The (100) face of Mg₄NiRh (I422) (thickness t = 6.2 Å) was studied in HSE06, where its E_vac − EF equals 3.45 eV.
Within PBEsol, the (100) face of CoSiTa₄ (I422) (thickness t = 9.2 Å) is found to have an E_vac − EF of 3.75 eV.
Within HSE12s, the (001) face of AlCuNi (Cmcm) (thickness t = 5.7 Å) is found to have an E_vac − EF of 4.62 eV.
Within r²SCAN, the (110) face of Cu₂Sc₂Sn (Cmmm) (thickness t = 11.9 Å) is found to have an E_vac − EF of 3.37 eV.
A thin (110)-oriented layer of PtSc₂Sn (~9 Å thick, indexed on the ordered crystal's axes, outermost Sc replaced by Y) was studied in r²SCAN, where its E_vac − EF equals 3.33 eV.
Within PBEsol, the (100) face of AuSrZn₃ (I4mm) (thickness t = 6.4 Å) is found to have an E_vac − EF of 3.36 eV.
Within r2SCAN+D3(BJ), the (0001) face of BaMo₃Te₃ (P6₃/m) (thickness t = 11.4 Å) is found to have an E_vac − EF of 3.27 eV.
Within PBEsol, the (110) face of CLa₅S₄ (I4/m) (thickness t = 6.4 Å) is found to have an E_vac − EF of 2.58 eV.
The (001) face of AgAu (Imma) (thickness t = 16.2 Å) was studied in PBEsol, where its E_vac − EF equals 4.74 eV.
The (11-20) face of MgPd₄Sn₂Y (R-3m) (thickness t = 9.2 Å) was studied in PBEsol, where its E_vac − EF equals 3.87 eV.
The (10-10) face of AgGeSc (P-62m) (thickness t = 13.8 Å) was studied in LDA, where its E_vac − EF equals 4.02 eV.
Within PBEsol, the (110) face of La₂Ni₃Si₂ (C2/m) (thickness t = 10.4 Å) is found to have an E_vac − EF of 3.13 eV.
Within r²SCAN, the (11-20) face of AlCoTi₂ (R3m) (thickness t = 4.3 Å) (remark: doubtful) is found to have an E_vac − EF of 3.64 eV.
The (100) face of GeY (Pnma) (thickness t = 15.8 Å) was studied in LDA, where its E_vac − EF equals 2.75 eV.
The (111) face of CGa₂Ti₆ (Fm-3m) (thickness t = 18.7 Å) was studied in PBEsol, where its E_vac − EF equals 4.28 eV.
The (110) surface of La2Ni (C2/m) (3.5 Å film) was studied in BLYP, where its E_vac − EF equals 1.34 eV.
Within PBEsol, the (110) surface of BaCa4Zn (P4/mmm) (5.4 Å film) is found to have an E_vac − EF of 2.68 eV.
The (010) face of Ag₂AsSe₃ (Imm2) (thickness t = 12.0 Å) was studied in r²SCAN (remark: doubtful), where its E_vac − EF equals 5.40 eV.
Within LDA, the (100) face of N₃Zr₄ (I4/mmm) (thickness t = 11.4 Å) is found to have an E_vac − EF of 2.65 eV.
The (10-10) surface of Ba2Ag (P-3m1) (4.1 Å film) was studied in TM, where its E_vac − EF equals 2.39 eV.
Within LDA, the (100) face of IrYZn (Cmcm) (thickness t = 8.3 Å) is found to have an E_vac − EF of 3.05 eV.
A thin (001)-oriented layer of CaIn₂Pd (roughly 8 angstroms thick) was studied in PBEsol, where its E_vac − EF equals 3.87 eV.
The (110) face of Cu₂GaY₂ (Cmmm) (thickness t = 7.7 Å) was studied in r²SCAN, where its E_vac − EF equals 2.97 eV.
Within HSE06, the (001) face of Au₃Y (Pmmn) (thickness t = 5.1 Å) is found to have an E_vac − EF of 4.13 eV.
Within PBEsol, the (10-10) face of PdRh (P-3m1) (thickness t = 9.4 Å) is found to have an E_vac − EF of 5.21 eV.
The (010) surface of Mg2NiGa3 (Cmcm) (8.5 Å film) was studied in r²SCAN, where its E_vac − EF equals 3.93 eV.
Within r²SCAN, the (11-20) face of CaLiSn (P-6m2) (thickness t = 7.3 Å) is found to have an E_vac − EF of 3.47 eV.
Within HSE12, the (001) face of Ga₆Mn₅ (Immm) (thickness t = 5.9 Å) is found to have an E_vac − EF of 4.20 eV.
Within r²SCAN, the (11-20) face of CoNi₅ (P-6m2) (thickness t = 3.7 Å) is found to have an E_vac − EF of 4.27 eV.
The (100) face of HfPt₂Si₂ (I4/mmm) (thickness t = 3.9 Å) was studied in PBEsol, where its E_vac − EF equals 4.66 eV.
Within PBEsol, a thin (001)-oriented layer of Au₃La₃Y₂ (~11 Å thick, indexed on the ordered crystal's axes, outermost Y replaced by Sc) is found to have an E_vac − EF of 2.99 eV.
Within r²SCAN, the (110) face of WZn₃Zr₄ (P4/mmm) (thickness t = 9.5 Å) is found to have an E_vac − EF of 4.22 eV.